Computed values

| compound | space group | case | method | remark | ω_max(Γ) [1/cm] |
|---|---|---|---|---|---|
| trigonal barium metaphosphate | P-31m | - | r2SCAN | without LO-TO splitting | 912 |
| rhombohedral Pb4ZnS5 | R-3m | - | PET-MAD-S 1.6 (machine-learned potential) | without LO-TO splitting | 268 |
| cubic CrAu3 | Pm-3m | cell parameters taken from CrIr3 | SevenNet-l3i5 (machine-learned potential) | without LO-TO splitting | 239 |
| Mg6ZnO7 | I4/mmm | - | PBEsol | without LO-TO splitting | 661 |